Calculations on gaseous IrCp(NCMe) (name: (acetonitrile)(cyclopentadienyl)iridium) with ωB97M-V//ωB97X-D3(BJ) yield an Ir 5d contribution to the hole orbital after ionisation without geometry relaxation of 38 %, a C 2p contribution to the hole orbital after ionisation without geometry relaxation of 33 %, an Ir 6s contribution to the hole orbital after ionisation without geometry relaxation of 22 %, a fraction of the vertically ionized orbital outside the occupied free-atom shells of 5 % and a root-mean-square (RMS) radius of the orbital from which the electron is removed in vertical ionization of 1.9 Å.